Simulation summary

formula  space group  system  theory  remark  result
monoclinic HfO$_2$  #14  H$_\text{i}$–Ba$_\text{Hf}$ pair, charge -1, C1 symmetry, local vibrational mode: the 2nd highest of 2, a bend or wag of H across its bond to O  r²SCAN  -  ¹⁶O → ¹⁸O isotope shift of the harmonic frequency for an O atom 0.97 Å from the defect H atom -3.2 cm⁻¹
4H-CSi  -  H$_\text{i}$–Cl$_\text{C}$ pair, 4H polytype, charge 0, Cs symmetry, local vibrational mode: the 2nd highest of 3, a bend or wag of H across its bond to Si  r²SCAN  -  harmonic frequency shift on replacing the defect's hydrogen with deuterium -365.4 cm⁻¹; H/D wavenumber ratio in the harmonic approximation on deuteration of the defect 1.348
Si  -  N$_\text{i}$–C$_\text{Si}$ pair, charge +1, Cs symmetry, local vibrational mode: the 4th highest of 5  r²SCAN  -  isotopic shift in harmonic frequency on replacing the defect's ¹⁴N with ¹⁵N -0.5 cm⁻¹; harmonic isotopic shift Δν relative to ¹²C on ¹³C labeling of the defect's C atom -16.0 cm⁻¹
quartz (O$_2$Si)  #154  C$_\text{O}$–C$_\text{O}$ pair, charge -1, C1 symmetry, local vibrational mode: the highest of 2, shared by the defect's C and C, in a phonon gap  r²SCAN  its lab check passed, but had no case like this  harmonic isotopic shift Δν of the doubly labelled ¹³C₂ defect relative to the ¹²C₂ defect -21.7 cm⁻¹
beta-N$_4$Si$_3$  -  H$_\text{i}$–Ti$_\text{Si}$ pair, charge -2, Cs symmetry, local vibrational mode: the highest of 7  r²SCAN  -  harmonic ¹⁴N → ¹⁵N isotope shift for an N atom 2.12 Å from the defect H atom -1.1 cm⁻¹
GaN  -  O$_\text{i}$, charge 0, Cs symmetry, local vibrational mode: the highest of 3, mainly a stretch of N-O  r²SCAN  -  harmonic ¹⁶O → ¹⁸O isotope shift for the defect O atom -32.4 cm⁻¹; harmonic ¹⁴N → ¹⁵N isotope shift for an N atom 1.46 Å from the defect O atom -14.2 cm⁻¹
bixbyite In$_2$O$_3$  -  O$_\text{i}$–Hf$_\text{In}$ pair, charge +1, C1 symmetry, local vibrational mode: the 2nd highest of 2, an asymmetric Hf-O-In stretch  r²SCAN  its lab check passed, but had no case like this; may lie within the host's longitudinal optical band  harmonic ¹⁶O → ¹⁸O isotope shift for the defect O atom -11.2 cm⁻¹; ¹⁶O → ¹⁸O isotope shift of the harmonic frequency for a nearby O atom -6.0 cm⁻¹
monoclinic O$_2$Zr  -  H$_\text{i}$–C$_\text{O}$ pair, charge -1, at a 4-fold site of O, C1 symmetry, local vibrational mode: the highest of 2, mainly a stretch of C-H  r²SCAN  the structure may be metastable in r2SCAN  harmonic frequency shift on replacing the defect's hydrogen with deuterium -791.3 cm⁻¹; H/D wavenumber ratio in the harmonic approximation on deuteration of the defect 1.362; harmonic isotopic shift Δν relative to ¹²C on ¹³C labeling of the defect's C atom -8.6 cm⁻¹